PBEsol+D3 run on CdPb2I6 (P-31m, trigonal), at 6 GPa finished: theoretical min. direct gap = 1.888 eV